First-principles data

GGA-PBEsol run on Mn4C5 (I4/m) finished: lowest optical phonon frequency at Γ (imaginary shown as negative) = -86.14 1/cm
GGA-PBEsol run on InScY4Sb6 (Cm) finished: lowest optical phonon frequency at Γ (imaginary shown as negative) = 24.99 1/cm